DFT results

mBEEF run on Cu1 Ir1 Nb1 Ru1 (Pmmm) finished: density of states within about 0.2 eV of the Fermi energy = 0.855 states/eV per atom, average electron speed at the Fermi level = 2.925 10⁵ m/s